Computed values

## LaLiSe₂ (space group #164)
PBEsol results
elastic constant C13: 9.15 GPa
elastic constant C33: 69.28 GPa
elastic constant C44: 9.51 GPa
Poisson's ratio (Hill average): 0.289
longitudinal speed of sound in a polycrystal: 3.411 km/s
transverse speed of sound in a polycrystal: 1.857 km/s

## ReTiS₃Se (space group #156)
rVV10 results
elastic constant C13: 10.38 GPa
elastic constant C33: 70.77 GPa
elastic constant C44: 10.57 GPa
largest spin moment on one atom: 0.222 μB
Poisson's ratio (Hill average): 0.332

## Hf3S3Se2Te (space group R3)
rVV10 results
elastic constant C13: 10.43 GPa
elastic constant C33: 38.59 GPa
elastic constant C44: 9.47 GPa
Poisson's ratio (Hill average): 0.238

## InCdPSe (space group #160)
r2SCAN results
elastic constant C13: 37.31 GPa
elastic constant C33: 107.7 GPa
elastic constant C44: 20.39 GPa
Poisson's ratio (Hill average): 0.321
longitudinal speed of sound in a polycrystal: 4.227 km/s
transverse speed of sound in a polycrystal: 2.173 km/s

## BeZnS2 (space group I-42d)
PBEsol results
elastic constant C13: 66.01 GPa
elastic constant C33: 125.2 GPa
elastic constant C44: 62.73 GPa
Poisson's ratio (Hill average): 0.268
longitudinal speed of sound in a polycrystal: 6.591 km/s
transverse speed of sound in a polycrystal: 3.709 km/s

## Ga2CS (space group I-42d)
PBEsol results
elastic constant C13: 84.75 GPa
elastic constant C33: 170.8 GPa
elastic constant C44: 89.71 GPa
Poisson's ratio (Hill average): 0.254
longitudinal speed of sound in a polycrystal: 6.433 km/s
transverse speed of sound in a polycrystal: 3.694 km/s

## Sc₂YN (space group #166)
HSE06 results
elastic constant C13: 25.17 GPa
elastic constant C33: 142.1 GPa
elastic constant C44: 14.90 GPa
Poisson's ratio (Hill average): 0.326
longitudinal speed of sound in a polycrystal: 5.264 km/s
transverse speed of sound in a polycrystal: 2.674 km/s

## SnKAs (space group #160)
PBEsol results
elastic constant C13: 13.08 GPa
elastic constant C33: 48.77 GPa
elastic constant C44: 15.46 GPa
Poisson's ratio (Hill average): 0.238
longitudinal speed of sound in a polycrystal: 3.562 km/s
transverse speed of sound in a polycrystal: 2.088 km/s